{"compound": "Ti₄CuGa₅ intermetallic", "space_group": "P4/m", "method": "r²SCAN", "line resistivity at 8 nm linewidth and 300 K (square cross-section, r2SCAN with any spin-orbit coupling correction) [μΩ cm]": 62.8, "electron transport relaxation time τtr at room temperature (Drude model, r2SCAN, incl. any SOC correction) [fs]": 11.1, "phonon-limited resistivity at 77 K from the Ziman formula (r2SCAN, including any spin-orbit correction) [μΩ cm]": 5.86, "r2SCAN plasma energy including any spin-orbit correction [eV]": 3.10, "(1/ρ)(dρ/dT) of the phonon-limited resistivity at room temperature in r2SCAN with any SOC correction [% per K]": 0.378, "ρ_max/ρ_min over crystal directions": 1.26}
{"compound": "SmPdIn intermetallic", "space_group": "P6̄2m", "method": "r²SCAN", "line resistivity at 8 nm linewidth and 300 K (square cross-section, r2SCAN with any spin-orbit coupling correction) [μΩ cm]": 48.4, "electron transport relaxation time τtr at room temperature (Drude model, r2SCAN, incl. any SOC correction) [fs]": 5.7, "resistivity due to phonon scattering at 77 K, calculated with Ziman's formula [μΩ cm]": 14.22, "r2SCAN plasma energy including any spin-orbit correction [eV]": 3.53, "(1/ρ)(dρ/dT) of the phonon-limited resistivity at room temperature in r2SCAN with any SOC correction [% per K]": 0.344, "ratio of worst-direction to best-direction resistivity in r2SCAN, after any SOC correction": 2.36}
{"compound": "Pd8GaGe2", "space_group": "Immm", "method": "r²SCAN", "line resistivity at 8 nm linewidth and 300 K (square cross-section, r2SCAN with any spin-orbit coupling correction) [μΩ cm]": 28.1, "electron transport relaxation time τtr at room temperature (Drude model, r2SCAN, incl. any SOC correction) [fs]": 14.0, "phonon-limited resistivity at 77 K from the Ziman formula (r2SCAN, including any spin-orbit correction) [μΩ cm]": 3.39, "r2SCAN plasma energy including any spin-orbit correction [eV]": 4.60, "(1/ρ)(dρ/dT) of the phonon-limited resistivity at room temperature in r2SCAN with any SOC correction [% per K]": 0.346, "ratio of worst-direction to best-direction resistivity in r2SCAN, after any SOC correction": 1.63}
{"compound": "Sc2TiN3", "space_group": "I4/mmm", "method": "r²SCAN", "line resistivity at 8 nm linewidth and 300 K (square cross-section, r2SCAN with any spin-orbit coupling correction) [μΩ cm]": 25.5, "electron transport relaxation time τtr at room temperature (Drude model, r2SCAN, incl. any SOC correction) [fs]": 10.6, "phonon-limited resistivity at 77 K from the Ziman formula (r2SCAN, including any spin-orbit correction) [μΩ cm]": 1.50, "r2SCAN plasma energy including any spin-orbit correction [eV]": 5.00, "(1/ρ)(dρ/dT) of the phonon-limited resistivity at room temperature in r2SCAN with any SOC correction [% per K]": 0.447, "ρ_max/ρ_min over crystal directions": 1.44}